We ran transition-state theory on rev-vdW-DF2//r2SCAN+rVV10 on the reaction Si-H* + HfCl4 → Si-HfCl3* + HCl (ligand exchange on a hydrogen-ended surface) on Si(100)-(2×1)-H with singly H-terminated dimer atoms (surface supercell of 1.18 nm²) (remark: not checked against measurements; the products lie above the transition state) and found that its log10 of the rate coefficient in s⁻¹ for crossing the barrier out of the adsorbed state at 300 °C is -0.8 and its log10 of the rate coefficient in s⁻¹ for crossing the barrier out of the adsorbed state at 400 °C is 1.3. When the etch step (*O)SiF3 + HF(g) + HF(g) → *OH + HF(g) + SiF4(g) (HF breaking the last Si-O back bond, with a second HF as the proton's relay; once the site has reacted with 1 HF) on amorphous SiO₂ (4.1 OH/nm²) (initial Si site coordination: 3 F at 1.56/1.57/1.57 Å + 1 O at 1.59 Å, A_cell = 1.45 nm²) is calculated with transition-state theory on ωB97M-V//r2SCAN+rVV10 with a CCSD(T) cluster correction (remark: r2SCAN+rVV10 missed its lab check on barriers; one patch of a glass that a learned potential made; one site of one small amorphous model; the surface is metastable, as it has a lower form), the log10 of the unimolecular rate constant in s⁻¹ at 25 °C, adsorbed state to transition state is -12.5, the log10 of the unimolecular rate constant in s⁻¹ at 250 °C, adsorbed state to transition state is -2.0 and the log10 of the unimolecular rate constant in s⁻¹ at 600 °C, adsorbed state to transition state is 3.5. When the reaction H* + H* → H2(g) (recombinative desorption) at the two atoms of one dimer (Si-H and Si-H) on hydrogen-covered silicon (001)-2×1 surface with a single tin atom in the nearest like top-layer site without a bond to the reaction site (surface supercell of 2.36 nm²) is calculated with transition-state theory on r2SCAN+rVV10 (remark: this method missed its lab check on barriers), the log₁₀ of the first-order rate constant for barrier crossing at 400 °C, in s⁻¹ is -6.2, the log₁₀ of the first-order rate constant for barrier crossing at 600 °C, in s⁻¹ is -1.7, the log₁₀ of the first-order rate constant for barrier crossing at 800 °C, in s⁻¹ is 1.2 and the log₁₀ of the first-order rate constant for barrier crossing at 1000 °C, in s⁻¹ is 3.1. When the etch step (*N)3SiF + HF(g) + NH3(g) → (*N)2SiF2 + *NH + NH3(g) (HF breaking the Si-N back bond, with NH3 as the proton's relay) on a-Si₃N₄ surface model with 4.3 NH₂ sites and 4.3 NH sites per nm² (site: Si, initial bonds: F 1.60 Å, N 1.73 Å, N 1.76 Å, N 1.78 Å, bond broken: 1.73 Å, cell area: 1.16 nm²) is calculated with transition-state theory on RPBE//r2SCAN+rVV10 (remark: r2SCAN+rVV10 missed its lab check on barriers; a higher saddle may lie on the way; its edge-sharing tetrahedra may be unusually reactive; one patch of a glass that a learned potential made; one site of one small amorphous model; other bonds change too; the surface is metastable, as it has a lower form), the common logarithm of the rate coefficient in s⁻¹ for crossing the barrier from the adsorbed state at 25 °C is -11.0, the common logarithm of the rate coefficient in s⁻¹ for crossing the barrier from the adsorbed state at 250 °C is -1.1 and the common logarithm of the rate coefficient in s⁻¹ for crossing the barrier from the adsorbed state at 600 °C is 4.2. We ran transition-state theory on rev-vdW-DF2//r2SCAN+rVV10 on the reaction SiHCl3(g) → SiHCl2* + Cl* (dissociative adsorption) at the two atoms of one dimer (bare Si and bare Si) on otherwise H-covered Si(001)-2×1, with one Ga atom just under the site (2.36 nm² cell) (remark: r2SCAN+rVV10 missed its lab check on barriers) and found that its log10 of the rate coefficient in s⁻¹ for crossing the barrier out of the adsorbed state at 800 °C is 10.2 and its log10 of the rate coefficient in s⁻¹ for crossing the barrier out of the adsorbed state at 1000 °C is 10.5. When the etch step (*Ge)2GeCl2 → the surface without it + GeCl2(g) (GeCl2 leaving; once the site has reacted with 1 Cl2) on Si0.5Ge0.5(100)-(2×1), with one Cl on each dimer atom (at a site where one Ge atom starts bonded to Cl at 2.14, Cl at 2.25, Ge at 2.43, Ge at 2.53 Å, 1.22 nm² cell) is calculated with transition-state theory on rev-vdW-DF2//r2SCAN+rVV10 (remark: r2SCAN+rVV10 missed its lab check on barriers; a lower path may exist; includes the strain of a crowded layer; one random arrangement of the alloy), the log10 of the rate constant in reciprocal seconds for surmounting the barrier from the start of the path, at 25 °C is 5.2, the log10 of the rate constant in reciprocal seconds for surmounting the barrier from the start of the path, at 250 °C is 8.9 and the log10 of the rate constant in reciprocal seconds for surmounting the barrier from the start of the path, at 600 °C is 10.9. When the etch step *RuO2F + *F → RuO2F2(g) (the Ru is an adatom, and takes F from the terrace) on Ru(0001) whose terrace holds 1.0 F atoms per nm² (cell area 1.01 nm²) is calculated with transition-state theory on rev-vdW-DF2//r2SCAN+rVV10 (remark: not checked against measurements; a higher saddle may lie on the way; the products lie above the transition state), the log10 of the barrier-crossing rate constant in s⁻¹ at 25 °C is 6.9, the log10 of the barrier-crossing rate constant in s⁻¹ at 250 °C is 9.5 and the log10 of the barrier-crossing rate constant in s⁻¹ at 600 °C is 10.9. We ran transition-state theory on HSE06-D3(BJ)//r2SCAN+rVV10 on the reaction PH3(g) → PH2* + H* (dissociative adsorption) at the two atoms of one dimer (bare Si and bare Si) on clean Si(001)-2×1, with one C atom just under the site (2.36 nm² cell) (remark: r2SCAN+rVV10 missed its lab check on barriers; the adsorbed state is at another site) and found that its log10 of the rate coefficient in s⁻¹ for crossing the barrier out of the adsorbed state at 400 °C is 7.1, its log10 of the rate coefficient in s⁻¹ for crossing the barrier out of the adsorbed state at 600 °C is 8.3, its log10 of the rate coefficient in s⁻¹ for crossing the barrier out of the adsorbed state at 800 °C is 9.0 and its log10 of the rate coefficient in s⁻¹ for crossing the barrier out of the adsorbed state at 1000 °C is 9.5. We ran transition-state theory on rev-vdW-DF2//r2SCAN+rVV10 on the reaction Al (second layer) + Ge (top layer) → Al (top layer) + Ge (second layer) (direct exchange between the top two layers; the two bonded atoms swap places directly, with no adatom or vacancy to help) on clean Ge(001)-(2×1) (surface supercell of 2.56 nm²) (remark: not checked against measurements; its electronic state is in doubt) and found that its log₁₀ of the first-order rate constant for barrier crossing at 300 °C, in s⁻¹ is 6.0, its log₁₀ of the first-order rate constant for barrier crossing at 400 °C, in s⁻¹ is 7.2 and its log₁₀ of the first-order rate constant for barrier crossing at 500 °C, in s⁻¹ is 8.0. When the reaction MoCl3* → MoCl2* + Cl* (further dissociation; following MoCl5 → MoCl4* + Cl* and then MoCl4* → MoCl3* + Cl*; the grafted Mo is bonded to five Co of the surface) on clean Co(0001) (surface supercell of 0.84 nm²) is calculated with transition-state theory on r2SCAN+rVV10 (remark: not checked against measurements; the reference surface isn't in its lowest form), the common logarithm of the rate constant in s⁻¹ for going from the path's initial state over the barrier at 100 °C is 10.8, the common logarithm of the rate constant in s⁻¹ for going from the path's initial state over the barrier at 200 °C is 11.2, the common logarithm of the rate constant in s⁻¹ for going from the path's initial state over the barrier at 300 °C is 11.5 and the common logarithm of the rate constant in s⁻¹ for going from the path's initial state over the barrier at 400 °C is 11.6. We ran transition-state theory on HSE06-D3(BJ)//r2SCAN+rVV10 on the reaction H* + H* → H2(g) (recombinative desorption) at two neighbouring top atoms (Ga-H and Ga-H) on hydrogen-covered GaN(0001) (fractional H surface coverage 0.75, slab supercell with 1.05 nm² surface area per side) (remark: r2SCAN+rVV10 missed its lab check on barriers) and found that its log₁₀ of the first-order rate constant for barrier crossing at 700 °C, in s⁻¹ is 0.7, its log₁₀ of the first-order rate constant for barrier crossing at 900 °C, in s⁻¹ is 3.1 and its log₁₀ of the first-order rate constant for barrier crossing at 1100 °C, in s⁻¹ is 4.8. When the reaction Sb (adatom) + As (top layer) → Sb (top layer) + As (adatom) (an adatom's exchange into the top layer) on clean Si(001)-(2×1) with a top layer of As (surface supercell of 2.36 nm²) is calculated with transition-state theory on r2SCAN+rVV10 (remark: not checked against measurements; a lower path may exist), the log₁₀ of the first-order rate constant for barrier crossing at 400 °C, in s⁻¹ is 1.1, the log₁₀ of the first-order rate constant for barrier crossing at 600 °C, in s⁻¹ is 3.8, the log₁₀ of the first-order rate constant for barrier crossing at 800 °C, in s⁻¹ is 5.5 and the log₁₀ of the first-order rate constant for barrier crossing at 1000 °C, in s⁻¹ is 6.7. When the reaction C2H5* → H* + C2H4(g) (β-hydride elimination; the group's β H atom goes to a surface Ga atom that is two bonds from its site) at two bonded surface atoms (Ga-C2H5 and bare As) on otherwise clean GaAs(111)A-2×2 (surface supercell of 1.66 nm²) is calculated with transition-state theory on HSE06-D3(BJ)//r2SCAN+rVV10 (remark: not checked against measurements), the log₁₀ of the first-order rate constant for barrier crossing at 400 °C, in s⁻¹ is -0.2, the log₁₀ of the first-order rate constant for barrier crossing at 550 °C, in s⁻¹ is 2.2 and the log₁₀ of the first-order rate constant for barrier crossing at 700 °C, in s⁻¹ is 3.9. We ran transition-state theory on r2SCAN+rVV10 on the reaction Be (adatom) + In (top layer) → Be (top layer) + In (adatom) (an adatom's exchange into the top layer) on clean (110) surface of InP (surface supercell of 1.47 nm²) (remark: not checked against measurements) and found that its log₁₀ of the first-order rate constant for barrier crossing at 400 °C, in s⁻¹ is 9.8, its log₁₀ of the first-order rate constant for barrier crossing at 550 °C, in s⁻¹ is 10.3 and its log₁₀ of the first-order rate constant for barrier crossing at 700 °C, in s⁻¹ is 10.7.